Formula & Space group & System & Method & Result \\
\hline
cubic HfZrNiCo & F$\bar{4}$3m, cubic & - & DFT (PBEsol) & elastic constant C44 43.32 GPa; Poisson's ratio (Hill average) 0.382; longitudinal speed of sound in a polycrystal 4.624 km/s; transverse speed of sound in a polycrystal 2.023 km/s; elastic Debye temperature 273.0 K \\
hexagonal EuLiP & P6$_{3}$/mmc, hexagonal & - & DFT-LDA & magnetic moment 2.3 μB/atom \\
cubic Cd$_{3}$SnTe$_{4}$ & Pm$\bar{3}$m, cubic & - & DFT-LDA & volume 27 Å³/atom \\
rhombohedral GaAl$_{4}$P$_{4}$As & R3m, rhombohedral & - & HSE06 hybrid DFT & calculated band gap 2.1 eV \\
Ti5MoCu4 & P4/mmm & - & MACE-MPA-0 (machine-learned potential) & lowest optical phonon at the zone centre (negative if imaginary) 65.22 cm⁻¹ \\
triclinic Ag$_{4}$In$_{4}$Se$_{5}$S$_{3}$ & P1, triclinic & (001) in-plane biaxial strain of -1% & r2SCAN meta-GGA & calculated band gap 0.7 eV \\
tetragonal WRhNi$_{2}$ & P4/mmm, tetragonal & at the lattice parameters of TaRhNi$_{2}$ & HSE06 hybrid DFT & calculated band gap 0.0 eV \\
Si2CP4 & Aea2 & - & PET-OMat-S (machine-learned potential) & shear modulus (Hill average) 12.58 GPa; Young's modulus (Hill average) 32.47 GPa; Poisson's ratio (Hill average) 0.291; longitudinal speed of sound in a polycrystal 4.408 km/s; transverse speed of sound in a polycrystal 2.394 km/s; elastic Debye temperature 289.3 K \\
BaNiO3 & Pm-3m & - & AM05+U & calculated band gap 0.0 eV \\
rhombohedral Ta$_{2}$V$_{3}$W & R$\bar{3}$m, rhombohedral & (11$\bar{2}$0) in-plane biaxial strain of -1% & r2SCAN meta-GGA & strain normal to the (11-20) plane 0.982 % \\
Sc3CoGa3Ge2 & P-62m & +1.5% uniaxial strain along [1-100] & r²SCAN+rVV10 & density of states within about 0.2 eV of the Fermi level 0.288 states/eV per atom; energy relative to the unstrained cell 1.877 meV/atom; uniaxial stress, positive in tension 2.394 GPa \\
Bi3SbV4O16 & P2 & +1.6% biaxial strain in the (100) plane & r2SCAN meta-GGA & electron effective mass 1.55 m_e \\